Simulation summary

According to r2SCAN+U, Sr<sub>2</sub>La<sub>2</sub>CuTi<sub>3</sub>O<sub>12</sub> in #123 has a per-atom electron population of the occupied Ti(3d) states of 1.9, an occupied Ti 3d band center relative to the valence band maximum of -5.00 eV, a per-atom electron population of the occupied O(2p) states of 5.0 and an occupied O 2p band center relative to the valence band maximum of -3.88 eV.

According to r2SCAN meta-GGA, Cm<sub>2</sub>Sn<sub>2</sub>O<sub>7</sub> in #227 has a Cm 6d electron count per atom (filled states) of 1.1, a centroid of the occupied Cm 6d PDOS (VBM set to zero) of -3.43 eV, a Cm 5f electron count per atom (filled states) of 7.1, a centroid of the occupied Cm 5f PDOS (VBM set to zero) of -1.20 eV, a per-atom electron population of the occupied Sn(5s) states of 0.6 and an occupied Sn 5s band center relative to the valence band maximum of -6.97 eV.

According to r2SCAN meta-GGA, Sc<sub>6</sub>ZnAs<sub>2</sub> in #189 has a per-atom electron population of the occupied Sc(3d) states of 2.0, a normalized first moment of the occupied Sc 3d projected density of states about E<sub>F</sub> of -1.61 eV, a per-atom electron population of the occupied Zn(3d) states of 9.9, a normalized first moment of the occupied Zn 3d projected density of states about E<sub>F</sub> of -7.21 eV, a per-atom electron population of the occupied As(4s) states of 1.6 and a normalized first moment of the occupied As 4s projected density of states about E<sub>F</sub> of -11.61 eV.

According to r2SCAN meta-GGA, La<sub>2</sub>Pd<sub>5</sub>Ga<sub>4</sub> in #69 has a per-atom electron population of the occupied Ga(4s) states of 1.2, a normalized first moment of the occupied Ga 4s projected density of states about E<sub>F</sub> of -6.88 eV, a per-atom electron population of the occupied Ga(4p) states of 2.1 and a normalized first moment of the occupied Ga 4p projected density of states about E<sub>F</sub> of -3.06 eV.

According to r2SCAN meta-GGA, Sc<sub>3</sub>Zn<sub>11</sub> in #71 has a per-atom electron population of the occupied Sc(3d) states of 2.3, a normalized first moment of the occupied Sc 3d projected density of states about E<sub>F</sub> of -1.61 eV, a per-atom electron population of the occupied Zn(3d) states of 10 and a normalized first moment of the occupied Zn 3d projected density of states about E<sub>F</sub> of -7.53 eV.

According to r2SCAN meta-GGA, Ti<sub>2</sub>Sn<sub>3</sub>O<sub>10</sub> in #35 has a per-atom electron population of the occupied Ti(3d) states of 1.9, an occupied Ti 3d band center relative to the valence band maximum of -3.45 eV, a per-atom electron population of the occupied Sn(5s) states of 0.6, an occupied Sn 5s band center relative to the valence band maximum of -6.78 eV, a per-atom electron population of the occupied Sn(5p) states of 0.8 and an occupied Sn 5p band center relative to the valence band maximum of -4.22 eV.

At the r2SCAN+rVV10 level, La<sub>2</sub>Sc<sub>2</sub>Bi<sub>2</sub>P in #139 shows a per-atom electron population of the occupied La(5d) states of 2.2, a normalized first moment of the occupied La 5d projected density of states about E<sub>F</sub> of -2.12 eV, a per-atom electron population of the occupied La(4f) states of 0.2, a normalized first moment of the occupied La 4f projected density of states about E<sub>F</sub> of -1.83 eV, a per-atom electron population of the occupied Sc(3d) states of 1.9 and a normalized first moment of the occupied Sc 3d projected density of states about E<sub>F</sub> of -2.47 eV.

At the r2SCAN meta-GGA level, LaGaV<sub>2</sub>O<sub>8</sub> in #164 shows a per-atom electron population of the occupied Ga(4p) states of 0.6, an occupied Ga 4p band center relative to the valence band maximum of -4.15 eV, a per-atom electron population of the occupied V(3d) states of 2.9, an occupied V 3d band center relative to the valence band maximum of -3.15 eV, a per-atom electron population of the occupied O(2p) states of 4.8 and an occupied O 2p band center relative to the valence band maximum of -2.18 eV.

At the r2SCAN meta-GGA level, NbV<sub>2</sub>Ga<sub>2</sub> in #12 shows a per-atom electron population of the occupied Nb(4d) states of 4.4, a normalized first moment of the occupied Nb 4d projected density of states about E<sub>F</sub> of -2.02 eV, a per-atom electron population of the occupied V(3d) states of 3.9, a normalized first moment of the occupied V 3d projected density of states about E<sub>F</sub> of -1.35 eV, a per-atom electron population of the occupied Ga(4s) states of 1.1 and a normalized first moment of the occupied Ga 4s projected density of states about E<sub>F</sub> of -6.76 eV.

According to r2SCAN meta-GGA, Sr2NpO5(OH) in P1 has a per-atom electron population of the occupied Np(6d) states of 1.7, an occupied Np 6d band center relative to the valence band maximum of -3.15 eV, a per-atom electron population of the occupied Np(5f) states of 3.5, an occupied Np 5f band center relative to the valence band maximum of -1.89 eV, a per-atom electron population of the occupied O(2p) states of 4.7 and an occupied O 2p band center relative to the valence band maximum of -1.99 eV.

According to r2SCAN meta-GGA, ScCuAuGa in #216 has a per-atom electron population of the occupied Sc(3d) states of 2.0, a normalized first moment of the occupied Sc 3d projected density of states about E<sub>F</sub> of -2.52 eV, a per-atom electron population of the occupied Cu(3d) states of 9.7, a normalized first moment of the occupied Cu 3d projected density of states about E<sub>F</sub> of -3.14 eV, a per-atom electron population of the occupied Au(5d) states of 9.5 and a normalized first moment of the occupied Au 5d projected density of states about E<sub>F</sub> of -5.51 eV.

At the r2SCAN meta-GGA level, Ba<sub>2</sub>MgPd<sub>4</sub>Ga<sub>3</sub> in #115 shows a per-atom electron population of the occupied Ba(5p) states of 5.9, a normalized first moment of the occupied Ba 5p projected density of states about E<sub>F</sub> of -13.53 eV, a per-atom electron population of the occupied Pd(4d) states of 9.4, a normalized first moment of the occupied Pd 4d projected density of states about E<sub>F</sub> of -3.18 eV, a per-atom electron population of the occupied Ga(4s) states of 1.4 and a normalized first moment of the occupied Ga 4s projected density of states about E<sub>F</sub> of -6.28 eV.